According to DD-r2SCAN, S_O in ZrHfO4 [No. 7] (on the O sublattice with 2 Hf and 2 Zr neighbours, average bond length 2.19 Å, total magnetization 0 μB for q = +6 and 1 μB for q = +5) (remark: it has rearranged away from the named sites; one charge is never the lowest (negative U); an unsure charge correction; a lower structure may be missing; the host also self-traps holes; such values missed their lab check) has a spectral width of the emission at T = 0 K (h⁺ capture, initial q = +5) of 0.59 eV.